Calculations on BiFe2AlO6 (R3) with optB88-vdW yield a highest spin moment of any atom of 3.678 Bohr magnetons.

With DFT (PBE), we obtain for the (11-20) facet of CaMgGe2Si2 (R3m) (5.8 Å thick layer) a density of electronic states g(E) within roughly 0.2 eV on either side of the Fermi level of 0.526 states/eV per atom.

With DFT (PBE), we obtain for HfZr2CN2 (P-3m1) (remark: doubtful: it includes the strain energy of another functional's geometry) a ΔHf of -1.6 eV per atom.

With DFT (r2SCAN), we obtain for a neutral N vacancy (site 4 of 6) in HfZrN2O (Cm) (supercell size: 30 atoms, reference: pure elements) a defect formation enthalpy ΔHf of 4.1 eV.

With revPBE+D3(BJ), we obtain for 2H-GaS a CBM effective mass of 0.56 mₑ.

Calculations on AlIn2GaTe4 (I222) with PET-OMAD-S (machine-learned potential) (remark: doubtful: the cell and its end members may not have kept one structure) yield an energy of mixing ΔE_mix (reference states: In3GaTe4 and Al3GaTe4, both in space group I-42m) of 54.48 meV atom⁻¹.

Calculations on the (0 0 1) facet of bcc Nb (21.5 Å thick layer) with DFT (r2SCAN) yield a density of electronic states g(E) within roughly 0.2 eV on either side of the Fermi level of 1.262 states/eV per atom.

With DFT (PBE), we obtain for Pt3Rh (Pm-3m) a calculated energy gap of 0.0 eV.